trigonal Ra<sub>3</sub>BaPt<sub>2</sub> (space group P3m1) by isotropic Eliashberg theory in PBEsol → superconducting temperature by isotropic Eliashberg theory 0.0 K
tetragonal SrMgS<sub>4</sub> (space group I422) by a calculation of effective masses (r2SCAN on HSE06+D3's structure, without spin-orbit coupling) → hole mass in the lightest direction 0.38 mₑ, hole mass in the heaviest direction 2.43 mₑ, holes' distance to the next band at their edge 1.35 eV, electrons' least distance to the next band, among the states near their edge 0.54 eV, holes' least distance to the next band, among the states near their edge 1.12 eV